According to r2SCAN+rVV10, the (210) cubic Sr3LaP3 surface [#198] (SrLa termination above P) has a height of occupied surface states above the valence-band maximum (VBM) of 0.17 eV, a lowest empty surface level below the bottom of the conduction band of 0.77 eV and a mean tensile surface stress (τ11 + τ22)/2 of -0.2 N/m.
At the r²SCAN level, the (110) tetragonal Sr3Sn2O7 surface [#139] (half a plane of O termination above Sr3Sn2O3) shows a height of occupied surface states above the valence-band maximum (VBM) of 0.23 eV, a lowest empty surface level below the bottom of the conduction band of 0.46 eV and a mean tensile surface stress (τ11 + τ22)/2 of 1.3 N/m.
At the r2SCAN+rVV10 level, the (331) surface of antifluorite K2PtCl6 [Fm-3m] (ending in 2 Cl (out of KCl3) over KCl (out of KCl3) and Pt) shows a height of occupied surface states above the valence-band maximum (VBM) of 0.23 eV and a mean tensile surface stress (τ11 + τ22)/2 of 0.0 N/m.
At the r²SCAN level, the (311) surface of CaY2O4 [Fd-3m] (ending in half a plane of Y over 3 O) shows a height of occupied surface states above the valence-band maximum (VBM) of 1.20 eV, a lowest empty surface level below the bottom of the conduction band of 1.69 eV and a mean tensile surface stress (τ11 + τ22)/2 of 0.6 N/m.
According to r2SCAN+rVV10, the (02-21) rhombohedral C8H2Mn2O6 surface [#148] (half a plane of O termination above O, half a plane of O, C, H, Mn, HO, Mn, HC, O, C, C2O2, 2 C, MnC, C, O, CO, 2 C, 2 C, CO, O, C, MnC, 2 C, C2O2, C, O, HC, Mn, HO, Mn, H, C, 2 O, O, O, 2 O and C) has a height of occupied surface states above the valence-band maximum (VBM) of 0.38 eV, a lowest empty surface level below the bottom of the conduction band of 0.30 eV and a mean tensile surface stress (τ11 + τ22)/2 of 0.3 N/m.
At the r²SCAN level, the (010) alpha-distrontium divanadate surface (O termination above 2 O) shows a height of occupied surface states above the valence-band maximum (VBM) of 0.40 eV and a mean tensile surface stress (τ11 + τ22)/2 of 0.5 N/m.
At the r²SCAN level, the (110) monoclinic BaZrGeO5 surface [#15] (O termination above Ba) shows a height of occupied surface states above the valence-band maximum (VBM) of 1.15 eV and a mean tensile surface stress (τ11 + τ22)/2 of 2.6 N/m.
According to r2SCAN+U, the (001) α-iron(III) oxyhydroxide surface (H termination above half a plane of O, half a plane of O and Fe) has a height of occupied surface states above the valence-band maximum (VBM) of 1.53 eV, a lowest empty surface level below the bottom of the conduction band of 0.16 eV and a mean tensile surface stress (τ11 + τ22)/2 of 0.0 N/m.
At the r²SCAN level, the (10-14) rhombohedral BaGa2O(BO3)2 surface [#155] (O termination above Ga, O and O) shows a height of occupied surface states above the valence-band maximum (VBM) of 0.46 eV, a lowest empty surface level below the bottom of the conduction band of 0.46 eV and a mean tensile surface stress (τ11 + τ22)/2 of 0.0 N/m.
According to r2SCAN+rVV10, the (111) monoclinic C8H10BaN2O7 surface [#15] (2 H (out of CH4O2) termination above O, half a plane of H, CH2O2 (out of CH4O2) and H) has a height of occupied surface states above the valence-band maximum (VBM) of 1.02 eV and a mean tensile surface stress (τ11 + τ22)/2 of -0.2 N/m.
At the r²SCAN level, the (0001) trigonal CaZrTeO6 surface [#163] (half a plane of Ca termination above 3 O) shows a height of occupied surface states above the valence-band maximum (VBM) of 0.20 eV and a mean tensile surface stress (τ11 + τ22)/2 of -1.1 N/m.
According to r²SCAN, the (100) surface of neighborite (sodium magnesium trifluoride) (2 F termination above Na) has a height of occupied surface states above the valence-band maximum (VBM) of 0.84 eV, a lowest empty surface level below the bottom of the conduction band of 0.29 eV and a mean tensile surface stress (τ11 + τ22)/2 of 0.3 N/m.
At the r2SCAN+U level, the (11-1) monoclinic W(PO4)F surface [#15] (O termination above P) shows a height of occupied surface states above the valence-band maximum (VBM) of 0.86 eV and a mean tensile surface stress (τ11 + τ22)/2 of 0.3 N/m.
According to r²SCAN, the (10-1) surface of two-layer pseudowollastonite (monocalcium silicate) (O termination above Ca) has a height of occupied surface states above the valence-band maximum (VBM) of 0.66 eV and a mean tensile surface stress (τ11 + τ22)/2 of 0.0 N/m.
According to r2SCAN+rVV10, the (012) monoclinic C8H4ClN2OTl surface [#14] (H termination above TlH2 and C) has a height of occupied surface states above the valence-band maximum (VBM) of 0.10 eV, a lowest empty surface level below the bottom of the conduction band of 0.18 eV and a mean tensile surface stress (τ11 + τ22)/2 of 0.0 N/m.
According to r2SCAN+U, the (10-11) surface of MgCrF6 [R-3] (ending in half a plane of Mg over F) has a height of occupied surface states above the valence-band maximum (VBM) of 0.46 eV and a mean tensile surface stress (τ11 + τ22)/2 of -0.7 N/m.